Calculated properties

At the DFT-HSE06 level, AlP (space group P4_2/mnm, no. 136) (biaxially strained by +1.5% in the (100) plane) shows a calculated bandgap of 2.34 eV. As measured, unstrained AlP (phase not stated) has a band gap of 2.5 eV (at 0 or 4 K).
According to HSEsol, LaCu2Si3 (space group P6/mmm, no. 191) has a calculated bandgap of 0.00 eV.
At the HISS level, perovskite-type SmRh3B shows a calculated bandgap of 0.00 eV.
At the DFT-HSE06 level, AgAlSe2 (space group P-4m2) (+1.2% biaxial strain in the (001) plane) shows a calculated bandgap of 1.78 eV. Experimentally, unstrained AgAlSe2 (chalcopyrite, I-42d) has a band gap of 2.55 eV.
According to vdW-DF-C09, AlB3N4 (space group Cm, no. 8) (uniaxial strain ε = +0.8% along [100]) has a calculated bandgap of 2.41 eV.
At the DFT-HSE06 level, AuCuSb (space group F-43m, no. 216) shows a calculated bandgap of 0.00 eV.
At the DFT-HSE06 level, Zr2RuN3 (space group P-3m1, no. 164) (lattice fixed to that of Zr2NbN3) shows a calculated bandgap of 0.00 eV.
At the OFR2 level, Cu3AgBr4Cl4 (space group C2/m, no. 12) shows a calculated bandgap of 0.00 eV.
According to DFT-HSE06, MgCdZnS3 (space group P6_3mc, no. 186) has a calculated bandgap of 2.89 eV.
According to DFT-HSE06, Sr2LaNbO6 (space group C2/m, no. 12) (lattice fixed to that of Ba2LaNbO6) has a calculated bandgap of 4.57 eV.
At the DFT-PBEsol level, ordered Sn0.1Ge0.3Si0.6 (space group I-4m2, no. 119) shows a calculated bandgap of 0.19 eV.
At the DFT-HSE06 level, FePt2Ni (space group P4/mmm, no. 123) (biaxially strained by +0.5% in the (001) plane) shows a calculated bandgap of 0.00 eV.